## monoclinic YMgRu (P21/c), 99Ru Mössbauer effect
r2SCAN results
chemical isomer shift of Ru relative to ruthenium metal: 0.14 mm/s
quadrupole coupling eQV_zz at the Ru site: 0.34 mm/s
EFG Vzz (Ru): 4.34 ×10²¹ V/m²
ruthenium electric field gradient (EFG) asymmetry parameter: 0.37

## monoclinic Ca2RhRuO6 (P21/c), 99Ru Mössbauer effect
r2SCAN results
chemical isomer shift of Ru relative to ruthenium metal: -0.07 mm/s
quadrupole coupling eQV_zz at the Ru site: -0.16 mm/s
EFG Vzz (Ru): -2.10 ×10²¹ V/m²
ruthenium electric field gradient (EFG) asymmetry parameter: 0.42

## orthorhombic monostrontium ruthenate (Cmcm), 99Ru Mössbauer effect
r2SCAN results
chemical isomer shift of Ru relative to ruthenium metal: -0.24 mm/s
quadrupole coupling eQV_zz at the Ru site: 0.97 mm/s
EFG Vzz (Ru): 12.5 ×10²¹ V/m²
ruthenium electric field gradient (EFG) asymmetry parameter: 0.10

## orthorhombic Co5RuAl6 (Cmmm), 99Ru Mössbauer effect
r2SCAN results
chemical isomer shift of Ru relative to ruthenium metal: -0.30 mm/s
quadrupole coupling eQV_zz at the Ru site: -0.09 mm/s
EFG Vzz (Ru): -1.11 ×10²¹ V/m²
ruthenium electric field gradient (EFG) asymmetry parameter: 0.51

## tetragonal Ru4Rh5 (I4/mmm), 99Ru Mössbauer effect
r2SCAN results
chemical isomer shift of Ru relative to ruthenium metal: 0.00 mm/s
quadrupole coupling eQV_zz at the Ru site: -0.02 mm/s
EFG Vzz (Ru): -0.23 ×10²¹ V/m²
ruthenium electric field gradient (EFG) asymmetry parameter: 0.11

## MoRuSi (Pnma), 99Ru Mössbauer spectrum
r2SCAN results
chemical isomer shift of Ru relative to ruthenium metal: -0.19 mm/s
quadrupole coupling eQV_zz at the Ru site: 0.12 mm/s
EFG Vzz (Ru): 1.61 ×10²¹ V/m²
ruthenium electric field gradient (EFG) asymmetry parameter: 0.65

## orthorhombic Zr3RuO (Cmcm), 99Ru Mössbauer effect
r2SCAN results
chemical isomer shift of Ru relative to ruthenium metal: 0.16 mm/s
quadrupole coupling eQV_zz at the Ru site: 0.90 mm/s
EFG Vzz (Ru): 11.6 ×10²¹ V/m²
ruthenium electric field gradient (EFG) asymmetry parameter: 0.82

## monoclinic SrLaZnRuO6 (Pc), 99Ru Mössbauer effect
r2SCAN results
chemical isomer shift of Ru relative to ruthenium metal: 0.04 mm/s
quadrupole coupling eQV_zz at the Ru site: -0.04 mm/s
EFG Vzz (Ru): -0.49 ×10²¹ V/m²
ruthenium electric field gradient (EFG) asymmetry parameter: 0.40